BMe(CC(F)(F)F)Cl, 100 °C was studied in PBE-D3, where its saddle energy on oxide equals 0.10 eV, its reaction energy on oxide equals -0.39 eV and its log10 of the selectivity for oxide equals -3.93.